Q: What does r2SCAN+rVV10 give for ScRh3(110) [Pm-3m] deposited on Nd2S3(101) [Pnma], fit 2 (remark: this method failed a lab check: work of separation)?
A: The W_sep is 2.15 J m-2.